compound & space group & case & method & remark & substitution energy E_sub [eV] \\
\hline
tetragonal Ag3 La4 Sn1 & I4/mmm, No. 139 & substitutional aluminum on the tin site, on 1 of 4 sublattice sites & SevenNet-0 (machine-learned potential) & - & 0.88 \\
MAX-phase Ti₂GaC & - & substitutional silicon on the gallium site, on 1 of 8 sublattice sites & PET-OMAD-S (machine-learned potential) & - & -0.26 \\
rhombohedral Mg3 S2 Se5 Zn4 & R3m, No. 160 & substitutional arsenic on the sulfur site (next to 4 Zn), on 1 of 6 sublattice sites & LDA & doubtful: it includes the strain energy of another functional's geometry & 2.82 \\
rhombohedral Ni1 Pd2 Sc4 Zn1 & R3̄m, No. 166 & substitutional cadmium on the zinc site, on 1 of 4 sublattice sites & MS-B86bl & doubtful: it includes the strain energy of another functional's geometry & 0.27 \\
monoclinic Cu1 Sc4 Te1 & P2₁/m, No. 11 & substitutional sulfur on the tellurium site, on 1 of 4 sublattice sites & LDA & doubtful: it includes the strain energy of another functional's geometry & -0.98 \\
enargite-type Cu₃SbS₄ & - & substitutional lithium on the copper site (site 1 of 2), on 1 of 12 sublattice sites & SevenNet-l3i5 (machine-learned potential) & - & -1.66 \\
trigonal S2 Se8 Sn4 Ti1 & P3m1, No. 156 & substitutional arsenic on the sulfur site (site 2 of 2), on 1 of 6 sublattice sites & N12 & doubtful: it includes the strain energy of another functional's geometry & 1.52 \\
Pd & - & germanium on a lattice site, on 1 of 27 sublattice sites & r²SCAN & - & -1.69 \\
monoclinic Al3 La1 O6 & C2/c, No. 15 & substitutional hafnium on the lanthanum site, on 1 of 4 sublattice sites & AM05 & doubtful: it includes the strain energy of another functional's geometry & 3.36 \\
tetragonal Ga2 La1 Pd5 Y1 & P4/mmm, No. 123 & substitutional lead on the gallium site, on 1 of 8 sublattice sites & r²SCAN & - & 1.25 \\
NbPdCu4 & F-43m & Mo substituting for Nb, 1 in 4 & optB88-vdW & doubtful: it includes the strain energy of another functional's geometry & 1.38 \\
trigonal Al1 C2 W1 & P3m1, No. 156 & substitutional silicon on the carbon site (next to 1 Al and 3 W), on 1 of 18 sublattice sites & r²SCAN & - & 1.42 \\
CdIn2O4 & I41/amd & Ta substituting for Cd, 1 in 4 & SG4 & - & -0.86 \\
CaScAuSe3 & P21/m & Ag substituting for Ca, 1 in 4 & PET-OMat-S (machine-learned potential) & - & 3.90 \\
monoclinic Ca3 La1 Pt8 & Cm, No. 8 & substitutional strontium on the calcium site (next to 4 Ca and 12 Pt), on 1 of 9 sublattice sites & r²SCAN & - & 0.27 \\
Ti2AlN & P63/mmc & Se substituting for N, 1 in 8 & r²SCAN & - & 5.02 \\